WMoS₂Te₂ [P6̄m2], Bi(W), 1 in 4 / rev-vdW-DF2 / computed energy gap between occupied and unoccupied states: 0.000 eV
Sn2Ge3Si3 [P3m1], neutral Si-on-Ge antisite (next to 4 Sn), 32-atom cell / DFT (PBEsol) / computed energy gap between occupied and unoccupied states: 0.000 eV
ferric chloride, Zr(Fe) in a sheet, 1 in 8 / HSE06 hybrid DFT / computed energy gap between occupied and unoccupied states: 0.635 eV / total spin magnetic moment of the cell: 5.996 μB / maximum atom-resolved spin moment: 4.095 μB
TlAlSSe [R3m] / DFT (PBE) / computed energy gap between occupied and unoccupied states: 0.000 eV